Computed values

GGA-PBEsol run on cubic WNb (space group No. 221), in the unit cell of WMo (remark: without LO-TO splitting) finished: highest phonon wavenumber at q = 0 (without LO–TO splitting) = 261 cm^-1